Q: What does HSE06 + SOC give for electrons in scheelite-type thorium orthogermanate?
A: The absolute Seebeck coefficient S(T = 900 K) at doping level N = 1e+18 cm⁻³ is -616 uV/K, the absolute Seebeck coefficient S(T = 900 K) at doping level N = 1e+19 cm⁻³ is -420 uV/K, the absolute Seebeck coefficient S(T = 900 K) at doping level N = 1e+20 cm⁻³ is -247 uV/K and the absolute Seebeck coefficient S(T = 900 K) at doping level N = 1e+21 cm⁻³ is -140 uV/K.

Q: What does HSE06 + SOC give for holes in half-Heusler LiAlSi?
A: The absolute Seebeck coefficient S(T = 900 K) at doping level N = 1e+18 cm⁻³ is 84 uV/K, the absolute Seebeck coefficient S(T = 900 K) at doping level N = 1e+19 cm⁻³ is 311 uV/K, the absolute Seebeck coefficient S(T = 900 K) at doping level N = 1e+20 cm⁻³ is 245 uV/K and the absolute Seebeck coefficient S(T = 900 K) at doping level N = 1e+21 cm⁻³ is 87 uV/K.

Q: What does HSE06 + SOC give for holes in Li<sub>5</sub>TaO<sub>5</sub> in C2/c?
A: The absolute Seebeck coefficient S(T = 900 K) at doping level N = 1e+18 cm⁻³ is 859 uV/K, the absolute Seebeck coefficient S(T = 900 K) at doping level N = 1e+19 cm⁻³ is 661 uV/K, the absolute Seebeck coefficient S(T = 900 K) at doping level N = 1e+20 cm⁻³ is 462 uV/K and the absolute Seebeck coefficient S(T = 900 K) at doping level N = 1e+21 cm⁻³ is 264 uV/K.

Task: estimate the HSE06 + SOC result for electrons in HgCd4S5 in R3m.
Answer: absolute Seebeck coefficient S(T = 900 K) at doping level N = 1e+18 cm⁻³ -400 uV/K, absolute Seebeck coefficient S(T = 900 K) at doping level N = 1e+19 cm⁻³ -211 uV/K and absolute Seebeck coefficient S(T = 900 K) at doping level N = 1e+20 cm⁻³ -69 uV/K